Simulation summary

Sc0.8Y0.2O1.5–SiGe3 interface / r²SCAN (remark: a learned potential made the glass; this method failed its lab check) / insulator density: 3.964 g/cm³ / insulator's optical permittivity: 4.059